First-principles data

RPBE gives BAlAsSb in P3m1 (at 4 GPa) a mean density of states in a window of roughly ±0.4 eV centred on EF of 0.067 states/eV per atom.
DFT-PBE gives Pd1 Si1 in No. 59 (under 8 GPa) a mean density of states in a window of roughly ±0.2 eV centred on EF of 0.246 states/eV per atom and a mean Fermi speed of 7.232 10⁵ m/s.
DFT-PBE gives PbBi in Pm-3m (remark: doubtful) a relative total energy (P4/mmm phase taken as zero) of 11.33 meV per atom.
DFT-PBEsol gives Hf2 O6 Ti1 in No. 71 a volume of 10.2 Å³ per atom.